Calculated properties

transition-state theory on r²SCAN+rVV10 predicts that a single Ti adatom at a close-packed step of Cu(100) (remark: this method missed its lab check on barriers) has a per-path rate constant for adatom hopping on the terrace at 25 °C of 830000 s⁻¹, a per-path rate constant for adatom hopping on the terrace at 100 °C of 1.8e+07 s⁻¹, a per-path rate constant for adatom hopping on the terrace at 250 °C of 5.8e+08 s⁻¹ and a per-path rate constant for adatom hopping on the terrace at 400 °C of 4e+09 s⁻¹.